Crystal & Space group & Theory & Remark & Result \\
\hline
Ba4C2CuNaO10 & I-42m & r2SCAN & signs depend on the cell's orientation & piezoelectric stress coefficient (e14) 0.73 C/m²; piezoelectric stress coefficient (e36) 0.12 C/m² \\
Al3BCa4CrO14Si & P1 & r2SCAN+U and HSE06 & signs depend on the cell's orientation & piezoelectric stress coefficient (e21) 0.11 C/m²; piezoelectric stress coefficient (e22) 0.11 C/m²; piezoelectric stress coefficient (e23) 0.23 C/m²; piezoelectric stress coefficient (e24) 0.19 C/m²; piezoelectric stress coefficient (e25) 0.33 C/m²; piezoelectric stress coefficient (e26) -0.17 C/m² \\